DFT results

Compound & System & Functional & Remark & Result \\
\hline
amorphous Si3N4 with 4.3 NH2 and 4.3 NH per nm² & reaction N-H* + RuCpEt(CO)2 → N-RuEt(CO)2* + CpH (RuCpEt(CO)2 = dicarbonyl(cyclopentadienyl)(ethyl)ruthenium) at a full inhibitor layer of acetic acid (bound by AcOH + NH2* → C2H3O2* + NH3; 4.3 per nm²), 1.16 nm² cell, gas at 10 Pa & transition-state theory on rev-vdW-DF2//r2SCAN+rVV10 & not checked against measurements; its edge-sharing tetrahedra may be unusually reactive; one patch of a glass that a learned potential made; the slab has a lower form; with estimated vibrations & log10 of the net rate per site in s⁻¹, ignoring competing reactions (150 °C) -27.1; log10 of the net rate per site in s⁻¹, ignoring competing reactions (250 °C) -22.3; log10 of the net rate per site in s⁻¹, ignoring competing reactions (350 °C) -18.9 \\
amorphous SiO2 with 4.1 OH per nm² & reaction MoF6 → MoF5* + F* at a full inhibitor layer of trimethoxy(propyl)silane (bound by Si(nPr)(OMe)3 + H* → SiC5H13O2* + CH4O; 2.8 per nm²), 1.45 nm² cell, gas at 10 Pa & transition-state theory on HSE06-D3(BJ)//r2SCAN+rVV10 & not checked against measurements; an inhibitor lifts off the surface, over an unknown barrier; an unconfirmed saddle; includes a rearrangement of the surface; one patch of a glass that a learned potential made; the product can fall back, so it assumes a further step that takes 1 s; the slab has a lower form; with estimated vibrations & log10 of the net rate per site in s⁻¹, ignoring competing reactions (250 °C) -13.6; log10 of the net rate per site in s⁻¹, ignoring competing reactions (400 °C) -13.2; log10 of the net rate per site in s⁻¹, ignoring competing reactions (550 °C) -13.0 \\